Calculated properties

At the r²SCAN on HSE06 geometries level, Mn on Ga's site next to Si on Ga's site in wurtzite GaN in P63mc (charge 0, spin 5/2, about Cs symmetry, nucleus: Ga with 4 N at 1.91 to 1.97 Å, 3.19 Å from the atom with the most spin, mean of 2 alike) (remark: the isotropic part lacks core polarization; in a test radical the isotropic part was over 25% off the all-electron value) shows an isotropic hyperfine parameter a(⁶⁹Ga) of 9.79 MHz and a ⁶⁹Ga anisotropic hyperfine parameter b (A∥ = a + 2b) of 0.64 MHz.